DFT results

Compound & Space group & System & Method & Remark & Result \\
\hline
Al3PAs2 & I-4m2 & on the lattice of Ga3PAs2 & r2SCAN & - & lowest zone-center optical phonon frequency (negative if imaginary) 100.5 cm⁻¹ \\
Ge$_2$Hg$_2$S$_3$Te & Cm, no. 8 & - & PET-MAD-S 1.6 (machine-learned potential) & - & lowest zone-center optical phonon frequency (negative if imaginary) 10.58 cm⁻¹ \\
Al$_3$As$_4$In$_4$P$_3$ & R3m, no. 160 & - & PET-OMAD-S (machine-learned potential) & - & lowest zone-center optical phonon frequency (negative if imaginary) 29.18 cm⁻¹ \\
Cs3PoF & Pm-3m & - & LDA & - & lowest zone-center optical phonon frequency (negative if imaginary) 40.68 cm⁻¹ \\
NiRhTe & F$\bar{4}$3m, no. 216 & - & SOGGA & - & lowest zone-center optical phonon frequency (negative if imaginary) 155.5 cm⁻¹ \\
CSY$_2$ & R$\bar{3}$m, no. 166 & - & PET-MAD-S 1.6 (machine-learned potential) & - & lowest zone-center optical phonon frequency (negative if imaginary) 142.2 cm⁻¹ \\
CrIrMn$_2$ & Fm$\bar{3}$m, no. 225 & - & PET-OMat-S (machine-learned potential) & - & lowest zone-center optical phonon frequency (negative if imaginary) 184.2 cm⁻¹ \\
Ga$_3$Ni$_2$Y$_2$ & C2/m, no. 12 & - & PET-OMat-S (machine-learned potential) & - & lowest zone-center optical phonon frequency (negative if imaginary) 91.69 cm⁻¹ \\
Hg2Zn2SeTe3 & P3m1 & - & SevenNet-0+D3(BJ) (machine-learned potential) & - & lowest zone-center optical phonon frequency (negative if imaginary) 17.66 cm⁻¹ \\
AlO$_6$ScY$_2$ & R$\bar{3}$, no. 148 & -1.6% strain applied along the [0001] axis & PBEsol & - & lowest zone-center optical phonon frequency (negative if imaginary) 123.0 cm⁻¹; ε$_∞$ (isotropic average) 4.536; long-wavelength refractive index n$_∞$ averaged over polarisation directions 2.130; optical anisotropy Δn (n$_e$ − n$_o$) -0.132 \\
Li$_4$O$_4$Rh & I4/m, no. 87 & - & HSE06 & - & lowest zone-center optical phonon frequency (negative if imaginary) 177.4 cm⁻¹ \\
BaCo$_2$Sn$_2$ & I4/mmm, no. 139 & - & PET-OMat-S (machine-learned potential) & - & lowest zone-center optical phonon frequency (negative if imaginary) 69.48 cm⁻¹ \\
Au$_2$Cs$_3$NaSb$_2$ & Pm, no. 6 & - & PBEsol & - & lowest zone-center optical phonon frequency (negative if imaginary) 33.50 cm⁻¹ \\
C$_{12}$H$_{12}$S$_4$ & P2$_1$/c, no. 14 & pressurized to 6 GPa & rVV10 & doubtful: the cell isn't fully relaxed & lowest zone-center optical phonon frequency (negative if imaginary) 33.36 cm⁻¹ \\
C$_6$H$_2$I$_4$ & P2$_1$/c, no. 14 & - & rVV10 & - & lowest zone-center optical phonon frequency (negative if imaginary) 21.43 cm⁻¹ \\
CSc$_3$ & R$\bar{3}$c, no. 167 & - & SevenNet-l3i5 (machine-learned potential) & - & lowest zone-center optical phonon frequency (negative if imaginary) 111.7 cm⁻¹ \\